Calculated properties

We ran r²SCAN on tetragonal Nb4ON3 in I4/mmm, tetragonal and found that its E_form is -1.2 eV/atom.